Computed values

crystal, space group, case, method, result
ordered Ba0.5Sr0.5O2, "C2/m, monoclinic", under 4 GPa pressure, HSE06, computed smallest valence-to-conduction band gap at the same k-point 4.293 eV; optical transition energy (median) 11.70 eV
CaSi2O5, "C2/c, monoclinic", at the lattice parameters of CaGe2O5, mBJ, computed smallest valence-to-conduction band gap at the same k-point 5.565 eV